compound	system	method	remark	oxygen-17 quadrupolar coupling C_Q [MHz]
amorphous InGaZnO4 with a low mass density of 5.53 g cm⁻³	O atom (bonded to 1 In, 1 Ga and 1 Zn; 3.35 Å from the defect) at interstitial H (charge +1; as a hydroxyl; nearest metals In at 2.6 Å, Ga at 2.6 Å, In at 3.0 Å, Ga at 3.0 Å and Zn at 3.5 Å)	HSE06 on r²SCAN geometries	such values missed their lab check; a learned potential made the glass; includes a lasting rearrangement of the glass	3.59